First-principles data

| crystal | symmetry | functional | average bond length from Ni to its 12 closest atoms [Å] |
|---|---|---|---|
| SnNiCuAg | Pm | DFT-PBEsol | 2.752 |